Simulation summary

Task: estimate the r²SCAN+D3(BJ) result for a (0001)-oriented MgCuO3 surface (R-3) (slab thickness = 9.1 Å).
Answer: largest spin moment on one atom 0.903 μB

Task: estimate the PBE+D4 result for a (11-20)-oriented LiInAsCl surface (R3m) (slab thickness = 4.2 Å).
Answer: electron affinity 3.18 eV

Task: estimate the r2SCAN result for a (100)-oriented TaWGe2Si2 surface (C2/m) (slab thickness = 16.4 Å).
Answer: density of states within about 0.2 eV of the Fermi level 0.449 states/eV per atom

Q: What does PBEsol give for a (100)-oriented CoAl6 surface (I4/mmm) (slab thickness = 4.2 Å)?
A: The surface energy is 1.58 J/m2.